Task: estimate the r2SCAN with half a core hole result for an O atom (neighbours Ga at 1.85 Å (which has 4 O), In at 2.09 Å (5 O), In at 2.23 Å (5 O); 2.83 Å from the defect) at an O vacancy (charge +2; the missing O was bonded to 3 In and 1 Ga; nearest metals In at 2.2 Å, Ga at 2.2 Å, In at 2.4 Å, In at 2.9 Å and Zn at 3.5 Å) in amorphous InGaZnO4 (remark: such values missed their lab check; a learned potential made the glass).
Answer: defect-induced shift of the same atom's O K-edge onset -0.11 eV and shift in the center of gravity of the O K-edge absorption relative to the same atom without the defect 0.10 eV